Calculations on InGaSeS [Pm, No. 6] with PBEsol yield a direction-averaged hole mass mh (harmonic mean) of 0.506 m_0, a highest phonon frequency at q = 0 for the cell used in the calculation of 386.8 cm^-1 and an energy relative to the composition-weighted average of InGaS2 and InGaSe2 in their P21/m forms of 6.277 meV per atom.